DFT results

Formula, Symmetry, Case, Theory, Remark, Result
K2Zn2PAs, "P-6m2, #187", -, WC, -, me* 0.08 m₀
Ti3SSe3Te2, "P3m1, #156", -, LDA, doubtful: it includes the strain energy of another functional's geometry, formation energy from the elements -1.05 eV per atom
LiZrSe2, P-3m1, -0.75% uniaxial strain along [0001], HSEsol, without LO-TO splitting, top zone-centre optical mode 346 cm⁻¹
Cd3Zn2Se2Te3, R3m, "+1.5% biaxial strain in the (0001) plane, other dimensions held", PET-OMat-S (machine-learned potential), -, lowest ω_opt(Γ) (< 0 if imaginary) 24.56 cm⁻¹